First-principles data

| Formula | System | Theory | Remark | Thermochemical onset at 0 K [eV] |
|---|---|---|---|---|
| gas-phase dissociative ionization e⁻ + InH(OtBu) → In(OtBu)⁺ + H + 2 e⁻ | - | PBE0-D3(BJ)//ωB97X-D3(BJ) | not checked against measurements | 8.89 |
| reaction CClBr₃(g) + e⁻ → CBr₃⁺(g) + Cl⁻(g) + e⁻ | - | r2SCAN-D4//ωB97X-D3(BJ) | not checked against measurements | 6.94 |
| gas-phase dissociative ionization e⁻ + Si(allyl)Me3 → SiMe3⁺ + allyl + 2 e⁻ | - | CCSD(T)//ωB97X-D3(BJ) | not checked against measurements | 9.56 |
| gas-phase ion-pair formation e⁻ + CuCl(C2Me2) → CuCl⁻ + MeC≡CMe⁺ + e⁻ | C2Me2: 2-butyne | PBE0-D3(BJ)//ωB97X-D3(BJ) | not checked against measurements | 9.54 |
| the gas-phase dissociative ionization e⁻ + GaHF2 → GaHF + F⁺ + 2 e⁻ | - | PBE0-D3(BJ)//ωB97X-D3(BJ) | not checked against measurements | 22.70 |
| the gas-phase dissociative electron attachment e⁻ + Ti(CH2SiMe3)Cl3 → TiCl3 + CH2SiMe3⁻ | - | r2SCAN-D4//ωB97X-D3(BJ) | not checked against measurements | 1.78 |
| the gas-phase dissociative ionization e⁻ + NiPr2 → (CH3)2CHNC(CH3)2⁺ + H + 2 e⁻ | parent molecule: diisopropylaminyl radical | r2SCAN-D4//ωB97X-D3(BJ) | not checked against measurements | 9.16 |
| gas-phase dissociative ionization e⁻ + Ir(hfac)(C2H4) → Ir(C2H4) + hfac⁺ (rearranged) + 2 e⁻ | hfac: hexafluoroacetylacetonato | PBE0-D3(BJ)//ωB97X-D3(BJ) | not checked against measurements | 14.02 |
| the gas-phase dissociative ionization e⁻ + B(allyl)Cl2 → BCl2 + allyl⁺ + 2 e⁻ | - | r2SCAN-D4//ωB97X-D3(BJ) | not checked against measurements | 11.67 |
| reaction MoBr(CO)₃(g) + e⁻ → MoBr(CO)₂⁻(g) + CO⁺(g) + e⁻ | - | B2GP-PLYP-D3(BJ)//ωB97X-D3(BJ) | not checked against measurements | 13.41 |
| gas-phase dissociative ionization e⁻ + SnH3(OMe) → SnH3⁺ + OCH3 + 2 e⁻ | - | CCSD(T)//ωB97X-D3(BJ) | not checked against measurements | 10.98 |
| gas-phase dissociative electron attachment e⁻ + V(OMe) → V + OCH3⁻ | - | PBE0-D3(BJ)//ωB97X-D3(BJ) | not checked against measurements; a ground state's spin is unsure | 2.75 |
| gas-phase dissociative electron attachment e⁻ + MoO2(NEtMe) → MoO(NEtMe) + O⁻ | - | r2SCAN-D4//ωB97X-D3(BJ) | not checked against measurements | 5.31 |
| gas-phase dissociative ionization e⁻ + Fe(CO)4(CNMe) → Fe(CO)4⁺ + CNMe + 2 e⁻ | CNMe: methyl isocyanide | ωB97M-V//ωB97X-D3(BJ) | far from the other functionals; the double hybrid and the other functionals disagree; a ground state's spin is unsure | 8.53 |
| gas-phase ion-pair formation e⁻ + APTES → CH3CH2OSi(OCH2CH3)CH2CH2CH2NH2⁺ (rearranged) + OEt⁻ + e⁻ | parent molecule: (3-aminopropyl)triethoxysilane | B2GP-PLYP-D3(BJ)//ωB97X-D3(BJ) | not checked against measurements | 7.18 |
| gas-phase dissociative electron attachment e⁻ + Ru(allyl)Br → RuBr + allyl⁻ | - | B2GP-PLYP-D3(BJ)//ωB97X-D3(BJ) | not checked against measurements | 2.76 |